DFT results

compound, symmetry, case, theory, remark, surface energy [J/m²], lab value
Ir₃AlSi₃, P4₁, (103)-oriented surface, GGA-PBEsol, -, 1.86, -
TiWPd₆, P6₃/mmc, (0001)-oriented surface, r2SCAN meta-GGA, -, 1.70, -
Ta₅W₂C₅, I4/mmm, (001)-oriented surface, r2SCAN meta-GGA, -, 1.76, -
Pt₇Al, P4/mbm, (101)-oriented surface, r2SCAN meta-GGA, -, 1.88, -
Mo15N16, Cm, (110) surface, r2SCAN meta-GGA, -, 2.22, -
half-Heusler ZrNiSb, -, "(110)-oriented surface, without spin polarization", r2SCAN meta-GGA, -, 1.11, -
Al2O3, R-3, (12-32) surface, r2SCAN meta-GGA, -, 1.70, Al2O3 (phase not stated): mean surface energy = 0.905 J/m² (polycrystal)
ZnSc₂Ga₂O₇, P6₃mc, (202̄1)-oriented surface, r2SCAN meta-GGA, may be polar, 1.41, -
MgCd3Sb8Si2Br16, P3m1, (10-13) surface, r2SCAN+rVV10, may be polar, 0.27, -
Ti₂BP, P6₃/mmc, (202̄3)-oriented surface, r2SCAN meta-GGA, -, 1.94, -
Y₇Ga₁₆Bi, P6/mmm, (101̄1)-oriented surface, r2SCAN meta-GGA, -, 0.99, -
W₃Al, P4/mmm, (102)-oriented surface, r2SCAN meta-GGA, -, 2.73, -
LuPd₇, Fm3̄m, (110)-oriented surface, r2SCAN meta-GGA, -, 1.71, -
MgCdS₂, R32, (101̄4)-oriented surface, r2SCAN meta-GGA, -, 0.37, -
PtGaSi, R-3m, (0001) surface, r2SCAN meta-GGA, -, 1.05, -
CsC₅, Cmmm, "(001)-oriented surface, same orientation, cut at a different position", r2SCAN+rVV10, -, 0.49, -